Compound, Space group, Method, Atomic volume [Å³/atom]
orthorhombic HgZn₃Se₃Te, Pmm2, HSE, 26.1